We ran r²SCAN+rVV10 on initially bare α-quartz SiO2(0001), closed by siloxane bridges, after replacing 1.4 O per nm² by S (1.44 nm² supercell) and found that its number of severed backbonds in the slab cell is 0.

We ran r²SCAN ΔSCF on r²SCAN+rVV10 geometries on a C atom (bonded to 3 H and C; one of 4 alike) of intact adsorbed Hf(NEtMe)4 on hydroxylated monoclinic HfO2(-111), with 2.3 terminal OH, 2.3 bridging OH and 2.3 H2O per nm² (coverage 0.76 per nm²) (remark: its lab check passed, but had no case like this; at best metastable, as a reacted form is lower; a bond of the surface opens) and found that its BE(C 1s) relative to E_vac of the surface prior to adsorption (single-line experimental calibration) is 289.61 eV.

We ran DFT (LDA) on polar orthorhombic (Pca21) ZrO2 ((101) film at +2% biaxial strain, uniform polarization reversal through the tetragonal structure) (remark: the same calculation in r2SCAN+rVV10 missed its lab check; real films switch at far lower fields) and found that its intrinsic coercive field from the maximum slope of the switching path, forward is 7.8 MV/cm and its intrinsic switching field from the maximum slope of the energy path, backward is 7.8 MV/cm.

When the La-Ta pair (La_Hf–Ta_Hf) in HZO in No. 7 (polar orthorhombic phase, Hf and Zr in alternate (001) planes, charge -1, spin 1/2, about C1 symmetry, nucleus: Hf with 7 O at 2.04 to 2.27 Å, 5.11 Å from the atom with the most spin) is calculated with r²SCAN on HSE06 geometries (remark: hardly checked against measurements for such a metal; the isotropic part lacks core polarization), the isotropic hyperfine coupling constant of ¹⁷⁷Hf is 1.36 MHz and the ¹⁷⁷Hf anisotropic hyperfine parameter b (A∥ = a + 2b) is 0.04 MHz.

We ran r²SCAN+rVV10 on layered hexagonal (held flat) AlN with Mg on 12.5% of the cation sites and Hf on 12.5% of the cation sites, with the dopants confined to every second basal plane (σ = 0, Al₃₆Mg₆Hf₆N₄₈ supercell) and found that its effective coordination number around Al is 4.5, its mean Al bond length is 1.970 angstrom, its effective coordination number around Mg is 4.7, its mean Mg bond length is 2.051 angstrom, its effective coordination number around Hf is 4.9 and its mean Hf bond length is 2.063 angstrom.

When a N atom occupying an O lattice site (N_O) in bixbyite scandia (M_tot = 2 μ_B at q = +3, M_tot = 1 μ_B at q = +2) is calculated with HISS (remark: one charge is never the lowest (negative U)), the ΔQ (+3/+2) is 1.89 amu^½ Å and the maximum atomic displacement between charge states +3 and +2 is 0.15 angstrom.

We ran LAK on r²SCAN geometries on α-Ga2O3 (R-3c) with Mo on 3.12% of the Ga sites (1.3×10²¹ cm⁻³) (periodic array of neutral dopants, at the undoped r2SCAN lattice, no spin-orbit coupling) (remark: not checked against measurements) and found that its minority-channel Mo d-level centroid in the conduction band, E − E_VBM is 5.94 eV, its minimum energy of the minority-spin Mo d band within the conduction band, measured from the valence-band edge is 5.83 eV, its maximum energy of the minority-spin Mo d level within the conduction band above the VBM is 6.10 eV, its electron occupancy of the spin-down (minority) Mo d level in the conduction band is 0.0 % and its share on Mo of the minority-spin Mo d level in the conduction band is 74 %.

When N on B's site next to a vacancy of B in h-BN in P63/mmc (at the measured lattice, charge -2, spin 1/2, about C1 symmetry, nucleus: N with 3 N at 1.29 to 1.42 Å, part of the defect and with the most spin) is calculated with PBEsol on HSE06 geometries, the ¹⁴N isotropic hyperfine coupling constant is 16.9 MHz, the ¹⁴N anisotropic hyperfine constant b (A∥ = a + 2b) is 22.6 MHz, the ¹⁴N nuclear quadrupole coupling constant is -5.69 MHz and the local spin population from Voronoi analysis is 0.334 electrons.

We ran DFT-r2SCAN on interstitial H (charge -1) in amorphous InGaZnO_x (In/Ga/Zn molar ratio 3/1/1) (remark: not checked against measurements; a learned potential made the glass; without the cell's charged background, about 0.2 eV higher per unit of positive charge; with the core hole its sign may differ; some sites aren't minima in HSE06; some sites include a lasting rearrangement of the glass; most sites probably have a lower form) and found that its defect-induced change in the average initial-state 1s binding energy of the same oxygen atoms within 4 Å of the defect (mean across 32 sites) is -0.11 eV, its initial-state O 1s BE shift (avg. over O within 4 Å of the defect vs. same atoms without it, min. of 32 sites) is -0.27 eV and its initial-state ΔEB(O 1s) (mean for the defect's O neighbors within 4 Å, referenced to the same atoms in the defect-free cell, highest of 32 sites) is 0.01 eV.

We ran harmonic transition-state theory on optB88-vdW//rev-vdW-DF2 on the reaction AlH(Me-amd)* → AlH* + Me-amd* on Al-terminated Ni2Al3(10-11) (Me-amd: N,N'-dimethylacetamidinate) (remark: the same calculation in rev-vdW-DF2 missed its lab check on barriers) and found that its log10 of the forward rate constant in s⁻¹ at 200 °C is 5.5, its log10 of the forward rate constant in s⁻¹ at 300 °C is 7.0, its log10 of the forward rate constant in s⁻¹ at 400 °C is 8.1 and its log10 of the reverse rate coefficient in s⁻¹ per surface site at 300 °C, for unit coverages of the reacting species is 5.4.

We ran DFT-HSE06 on Si_Ga near the a-SiO₂/a-InGaZnO₄ interface (3.7 Å from interface 2 in a-InGaZnO₄, coordinated by 5 O) (remark: one site in one model; shallow levels aren't counted) and found that its Fermi-level-independent charge state in the band gap of amorphous InGaZnO₄ is 1 e.

We ran rev-vdW-DF2//r²SCAN+rVV10 on the reaction O(surface) + 2 HCl(g) → 2 Cl(surface) + H2O(g) on bare tetragonal SrTiO₃(001), SrO-ended, after 2.5 O per nm² were each replaced by 2 Cl (1.21 nm² supercell) (remark: not checked against measurements; a rebuilt layer, which a real surface needn't reach) and found that its average reaction energy from zero to this coverage is -2.90 eV and its mean differential reaction energy over the coverage step from 0.8 per nm² to this coverage is -2.67 eV.